CeVGe3 [P6_3/mmc] was studied in DFT (r2SCAN), where its enthalpy of formation equals -0.58 eV atom⁻¹.
Within DFT (r2SCAN), ordered Zr0.5Ti0.5F3 [Fm-3m] is found to have an enthalpy of formation of -3.71 eV atom⁻¹.
Within DD-r²SCANH with spin-orbit coupling, Tl2Ag2TeS [Pmc2_1] is found to have a calculated bandgap energy of 0.98 eV.
In the lab, CaO2 (I4/mmm) shows a formation enthalpy of -157.4 kcal/mol. calcium dioxide (CaO2) [I4/mmm] was studied in r²SCAN+rVV10, where its enthalpy of formation equals -2.15 eV atom⁻¹.